When LuBa2SbO6 (Fm-3m) is calculated with r2SCAN meta-GGA, the highest hole effective mass in any crystal direction is 2.73 mₑ, the energy separation between the highest and second-highest valence bands at the VBM k-point is 0.00 eV, the minimum CB to CB+1 separation ΔE_min around the CBM is 0.94 eV, the minimum VB1–VB2 splitting over states near the VBM is 0.00 eV, the magnitude of the exchange splitting of the conduction band edge is 0.00 eV and the energy separation between the VBM and the opposite-spin valence band edge is 0.00 eV.
We ran r²SCAN+rVV10 on NaFr2AsI6 (Fm-3m) and found that its theoretical density is 5.16 g/cm^3 and its signed distance to the hull of all other phases (positive above) is 43 meV per atom.
When rubidium palladium oxide (Rb2PdO2) (Immm) is calculated with r2SCAN meta-GGA, the net magnetization is 0.0 μB/atom.
We ran DFT (PBE) on ThIr3Al2 intermetallic (P6/mmm) and found that its formation energy from the elements is -0.9 eV atom⁻¹.